compound; system; functional; remark; result
gas-phase protolysis Ni(CH2CHCH2)Cp + CH3CH(CH3)OH → Ni(CH3CH(CH3)O)Cp + CH3CHCH2; -; transition-state theory with Eckart tunneling on PW6B95-D3(BJ)//ωB97X-D3(BJ); "the same calculation in ωB97M-V missed its lab check on rates; needs a change of spin, so may be far slower; another path, which needs no crossing of spins, may set the rate"; "common logarithm of the limiting high-pressure second-order rate constant in cm³/(molecule·s) at 100 °C via the triplet pathway -22.6; common logarithm of the limiting high-pressure second-order rate constant in cm³/(molecule·s) at 200 °C via the triplet pathway -21.1; common logarithm of the limiting high-pressure second-order rate constant in cm³/(molecule·s) at 300 °C via the triplet pathway -20.0; common logarithm of the limiting high-pressure second-order rate constant in cm³/(molecule·s) at 400 °C via the triplet pathway -19.1"
gas-phase reaction CoCp2 + Si(OCH3)(OSiH3)3 → Co(CH3O)Cp + Si(OSiH3)3(cyclo[CHCHCHCHCH]); "second reactant: a molecular model of a methoxy group; surface modeled: silica"; transition-state theory with Eckart tunneling on ωB97M-V//ωB97X-D3(BJ); "not checked against measurements; another of the model's groups binds in the highest saddle, which may lie too low; needs a change of spin, so may be far slower; another path, which needs no crossing of spins, may set the rate"; "log10 of the high-pressure-limit rate constant (cm³ molecule⁻¹ s⁻¹) at 100 °C on the quartet surface -33.6; log10 of the high-pressure-limit rate constant (cm³ molecule⁻¹ s⁻¹) at 200 °C on the quartet surface -30.0; log10 of the high-pressure-limit rate constant (cm³ molecule⁻¹ s⁻¹) at 300 °C on the quartet surface -27.5; log10 of the high-pressure-limit rate constant (cm³ molecule⁻¹ s⁻¹) at 400 °C on the quartet surface -25.8"
Rh(hfac)(CO)2 + AlH(CH3)2 → RhH(CO)2 + Al(hfac)(CH3)2 (gas phase); hfac: hexafluoroacetylacetonate; transition-state theory with Eckart tunneling on r2SCAN-D4//ωB97X-D3(BJ); "not checked against measurements; overstated, as the saddle lies below the reactants"; "log10 k_HPL at 100 °C (k in cm³/molecule/s) -11.8; log10 k_HPL at 200 °C (k in cm³/molecule/s) -12.5; log10 k_HPL at 300 °C (k in cm³/molecule/s) -12.9; log10 k_HPL at 400 °C (k in cm³/molecule/s) -13.2"
gas-phase silylation MoO2(acac)2 + SiHCl3 → MoO2(SiCl3)(acac) + Hacac; Hacac: acetylacetone (enol), acac: acetylacetonate; transition-state theory with Eckart tunneling on r2SCAN-D4//ωB97X-D3(BJ); "not checked against measurements; a far lower saddle may exist; another path may be far faster"; "log10 k_HPL at 100 °C (k in cm³/molecule/s) -40.3; log10 k_HPL at 200 °C (k in cm³/molecule/s) -35.2; log10 k_HPL at 300 °C (k in cm³/molecule/s) -31.8; log10 k_HPL at 400 °C (k in cm³/molecule/s) -29.4"
gas-phase ligand exchange Cu(dmap)2 + Al(CH3)3 → Cu(dmap)(CH3) + Al(dmap)(CH3)2; dmap: 1-dimethylamino-2-propoxide; transition-state theory with Eckart tunneling on PBE0-D3(BJ)//ωB97X-D3(BJ); "not checked against measurements; overstated, as the saddle lies below the reactants; the pair may be trapped as a complex"; "log10 k_HPL at 100 °C (k in cm³/molecule/s) -9.9; log10 k_HPL at 200 °C (k in cm³/molecule/s) -11.1; log10 k_HPL at 300 °C (k in cm³/molecule/s) -12.0; log10 k_HPL at 400 °C (k in cm³/molecule/s) -12.6"
gas-phase abstraction pathway from SiHCl3 + GeH3 to SiHCl2 + GeH3Cl; -; transition-state theory with Eckart tunneling on r2SCAN-D4//ωB97X-D3(BJ); -; "log10 k_HPL at 100 °C (k in cm³/molecule/s) -22.1; log10 k_HPL at 200 °C (k in cm³/molecule/s) -20.0; log10 k_HPL at 300 °C (k in cm³/molecule/s) -18.7; log10 k_HPL at 400 °C (k in cm³/molecule/s) -17.7"
gas-phase protolysis MoHCp2I + HI → MoCp2I2 + H2; -; transition-state theory with Eckart tunneling on ωB97M-V//ωB97X-D3(BJ); this method missed its lab check on rates; "log10 k_HPL at 100 °C (k in cm³/molecule/s) -27.5; log10 k_HPL at 200 °C (k in cm³/molecule/s) -24.4; log10 k_HPL at 300 °C (k in cm³/molecule/s) -22.3; log10 k_HPL at 400 °C (k in cm³/molecule/s) -20.9"
gas-phase abstraction pathway from VOCl3 + CH3 to VOCl2 + CH3Cl; -; transition-state theory with Eckart tunneling on PW6B95-D3(BJ)//ωB97X-D3(BJ); not checked against measurements; "log10 k_HPL at 100 °C (k in cm³/molecule/s) -12.6; log10 k_HPL at 200 °C (k in cm³/molecule/s) -12.5; log10 k_HPL at 300 °C (k in cm³/molecule/s) -12.4; log10 k_HPL at 400 °C (k in cm³/molecule/s) -12.3"
gas-phase insertion Ru(CH3)Cp(CO)2 + SiF2 → Ru(SiF2CH3)Cp(CO)2; -; transition-state theory with Eckart tunneling on r2SCAN-D4//ωB97X-D3(BJ); "the same calculation in ωB97M-V missed its lab check on rates; one step's saddle wasn't found in DFT; may be far slower at low pressure"; "log10 k_HPL at 100 °C (k in cm³/molecule/s) -22.5; log10 k_HPL at 200 °C (k in cm³/molecule/s) -20.8; log10 k_HPL at 300 °C (k in cm³/molecule/s) -19.7; log10 k_HPL at 400 °C (k in cm³/molecule/s) -18.9"
gas-phase formation of GeI4 and H2 from GeHI3 and HI by protonolysis; -; transition-state theory with Eckart tunneling on PBE0-D3(BJ)//ωB97X-D3(BJ); the same calculation in ωB97M-V missed its lab check on rates; "log10 k_HPL at 100 °C (k in cm³/molecule/s) -34.8; log10 k_HPL at 200 °C (k in cm³/molecule/s) -30.3; log10 k_HPL at 300 °C (k in cm³/molecule/s) -27.3; log10 k_HPL at 400 °C (k in cm³/molecule/s) -25.2"
metathesis reaction SiHCl3 + SiF4 → SiCl3F + SiHF3 in the gas phase; -; transition-state theory with Eckart tunneling on CCSD(T)//ωB97X-D3(BJ); not checked against measurements; "log10 k_HPL at 100 °C (k in cm³/molecule/s) -43.0; log10 k_HPL at 200 °C (k in cm³/molecule/s) -37.0; log10 k_HPL at 300 °C (k in cm³/molecule/s) -33.0; log10 k_HPL at 400 °C (k in cm³/molecule/s) -30.1"
metathesis reaction MoO2I2 + SiCl4 → MoO2ClI + SiCl3I in the gas phase; -; transition-state theory with Eckart tunneling on PW6B95-D3(BJ)//ωB97X-D3(BJ); not checked against measurements; "log10 k_HPL at 100 °C (k in cm³/molecule/s) -32.3; log10 k_HPL at 200 °C (k in cm³/molecule/s) -28.7; log10 k_HPL at 300 °C (k in cm³/molecule/s) -26.3; log10 k_HPL at 400 °C (k in cm³/molecule/s) -24.6"
the gas-phase protolysis WBr5 + HN(CH3)2 → W(N(CH3)2)Br4 + HBr; -; transition-state theory with Eckart tunneling on r2SCAN-D4//ωB97X-D3(BJ); "the same calculation in ωB97M-V missed its lab check on rates; strong spin-orbit coupling is left out"; "log10 k_HPL at 100 °C (k in cm³/molecule/s) -17.8; log10 k_HPL at 200 °C (k in cm³/molecule/s) -17.2; log10 k_HPL at 300 °C (k in cm³/molecule/s) -16.8; log10 k_HPL at 400 °C (k in cm³/molecule/s) -16.5"
gas-phase protolysis Ru(C2H5)Cp(CO)2 + H2O2 → Ru(OOH)Cp(CO)2 + C2H6; -; transition-state theory with Eckart tunneling on PBE0-D3(BJ)//ωB97X-D3(BJ); the same calculation in ωB97M-V missed its lab check on rates; "log10 k_HPL at 100 °C (k in cm³/molecule/s) -35.5; log10 k_HPL at 200 °C (k in cm³/molecule/s) -31.1; log10 k_HPL at 300 °C (k in cm³/molecule/s) -28.1; log10 k_HPL at 400 °C (k in cm³/molecule/s) -26.0"
gas-phase protolysis Ni(CH2CHCH2)Cp + CH3CH2OH → Ni(CH2CHCH2)(CH3CH2O) + CpH; -; transition-state theory with Eckart tunneling on r2SCAN-D4//ωB97X-D3(BJ); the same calculation in ωB97M-V missed its lab check on rates; "log10 k_HPL at 100 °C (k in cm³/molecule/s) -26.6; log10 k_HPL at 200 °C (k in cm³/molecule/s) -22.9; log10 k_HPL at 300 °C (k in cm³/molecule/s) -21.1; log10 k_HPL at 400 °C (k in cm³/molecule/s) -20.0"
metathesis reaction TaI5 + TiCl4 → TaClI4 + TiCl3I in the gas phase; -; transition-state theory with Eckart tunneling on PW6B95-D3(BJ)//ωB97X-D3(BJ); "not checked against measurements; overstated, as the saddle lies below the reactants"; "log10 k_HPL at 100 °C (k in cm³/molecule/s) -12.1; log10 k_HPL at 200 °C (k in cm³/molecule/s) -12.9; log10 k_HPL at 300 °C (k in cm³/molecule/s) -13.3; log10 k_HPL at 400 °C (k in cm³/molecule/s) -13.7"
gas-phase abstraction pathway from Zn(C2H5)2 + CH3 to Zn(C2H4)(C2H5) + CH4; -; transition-state theory with Eckart tunneling on CCSD(T)//ωB97X-D3(BJ); "this method's rates of abstraction were about tenfold off measurements; its basis overbinds saddles with such heavy atoms, so the barrier is probably too low"; "log10 k_HPL at 100 °C (k in cm³/molecule/s) -18.4; log10 k_HPL at 200 °C (k in cm³/molecule/s) -17.4; log10 k_HPL at 300 °C (k in cm³/molecule/s) -16.6; log10 k_HPL at 400 °C (k in cm³/molecule/s) -16.0"
gas-phase oxidative addition Ir(hfac)(CO)2 + HCl → IrH(hfac)Cl(CO)2; hfac: hexafluoroacetylacetonate; transition-state theory with Eckart tunneling on PW6B95-D3(BJ)//ωB97X-D3(BJ); "the same calculation in ωB97M-V missed its lab check on rates; may be far slower at low pressure"; "log10 k_HPL at 100 °C (k in cm³/molecule/s) -25.1; log10 k_HPL at 200 °C (k in cm³/molecule/s) -22.6; log10 k_HPL at 300 °C (k in cm³/molecule/s) -20.9; log10 k_HPL at 400 °C (k in cm³/molecule/s) -19.7"
the gas-phase protolysis Co(CH2CHCH2)(CO)3 + (CH3)3CNH2 → Co((CH3)3CNH)(CO)3 + CH3CHCH2; -; transition-state theory with Eckart tunneling on r2SCAN-D4//ωB97X-D3(BJ); "the same calculation in ωB97M-V missed its lab check on rates; needs a change of spin, so may be far slower"; "common logarithm of the limiting high-pressure second-order rate constant in cm³/(molecule·s) at 100 °C via the triplet pathway -36.1; common logarithm of the limiting high-pressure second-order rate constant in cm³/(molecule·s) at 200 °C via the triplet pathway -31.6; common logarithm of the limiting high-pressure second-order rate constant in cm³/(molecule·s) at 300 °C via the triplet pathway -28.5; common logarithm of the limiting high-pressure second-order rate constant in cm³/(molecule·s) at 400 °C via the triplet pathway -26.3"
gas-phase protonolysis Ni(acac)2 + HCOOH → Ni(HCOO)(acac) + Hacac; Hacac: acetylacetone (enol), acac: acetylacetonate; transition-state theory with Eckart tunneling on PBE0-D3(BJ)//ωB97X-D3(BJ) (ωB97X-V for some structures); "the same calculation in ωB97M-V missed its lab check on rates; a ground state's spin is unsure; overstated, as the saddle lies below the reactants; another path may be far faster"; "log10 k_HPL at 100 °C (k in cm³/molecule/s) -16.2; log10 k_HPL at 200 °C (k in cm³/molecule/s) -15.9; log10 k_HPL at 300 °C (k in cm³/molecule/s) -15.8; log10 k_HPL at 400 °C (k in cm³/molecule/s) -15.6"
gas-phase protolysis Ir(CH2CHCHCH2)Cp + N2H4 → Ir(CH2CHCHCH2)(NH2NH) + CpH; -; transition-state theory with Eckart tunneling on ωB97M-V//ωB97X-D3(BJ); this method missed its lab check on rates; "log10 k_HPL at 100 °C (k in cm³/molecule/s) -36.1; log10 k_HPL at 200 °C (k in cm³/molecule/s) -31.6; log10 k_HPL at 300 °C (k in cm³/molecule/s) -28.6; log10 k_HPL at 400 °C (k in cm³/molecule/s) -26.5"
metathesis reaction MoOF4 + Al(C2H5)3 → MoO(C2H5)F3 + Al(C2H5)2F in the gas phase; -; transition-state theory with Eckart tunneling on PW6B95-D3(BJ)//ωB97X-D3(BJ); "not checked against measurements; overstated, as the saddle lies below the reactants"; "log10 k_HPL at 100 °C (k in cm³/molecule/s) -9.6; log10 k_HPL at 200 °C (k in cm³/molecule/s) -9.6; log10 k_HPL at 300 °C (k in cm³/molecule/s) -9.8; log10 k_HPL at 400 °C (k in cm³/molecule/s) -10.3"
bimolecular oxidative-addition reaction between RhCl(CO)(g) and HF(g) producing RhHClF(CO)(g); -; transition-state theory with Eckart tunneling on PW6B95-D3(BJ)//ωB97X-D3(BJ); "the same calculation in ωB97M-V missed its lab check on rates; needs a change of spin, so may be far slower; another path, which needs no crossing of spins, may set the rate; may be far slower at low pressure"; "log10 k_HPL (singlet pathway, T = 100 °C, k in cm³/molecule/s) -19.8; log10 k_HPL (singlet pathway, T = 200 °C, k in cm³/molecule/s) -18.2; log10 k_HPL (singlet pathway, T = 300 °C, k in cm³/molecule/s) -17.2; log10 k_HPL (singlet pathway, T = 400 °C, k in cm³/molecule/s) -16.4"
gas-phase formation of Si(NH2)4 and CH3OH from Si(NH2)3(OCH3) and NH3 by protonolysis; -; transition-state theory with Eckart tunneling on r2SCAN-D4//ωB97X-D3(BJ); the same calculation in ωB97M-V missed its lab check on rates; "log10 k_HPL at 100 °C (k in cm³/molecule/s) -29.1; log10 k_HPL at 200 °C (k in cm³/molecule/s) -26.0; log10 k_HPL at 300 °C (k in cm³/molecule/s) -24.0; log10 k_HPL at 400 °C (k in cm³/molecule/s) -22.5"